DFT results

SbSe2 [C2/m], carriers: holes, level: amset, length: 16, thickness: 5, oxide: 1, gates: 2, supply: 0.7, off: -8
functional: DFT (r2SCAN)
subthreshold swing (SS) of the p-channel transistor: 297 mV per decade
drain-induced barrier lowering (DIBL) of the p-channel transistor: 1632 mV/V
longitudinal hole mobility μp in the channel: 166 cm² V⁻¹ s⁻¹
polar optical phonon scattering rate of holes in the channel: 65.6 per ps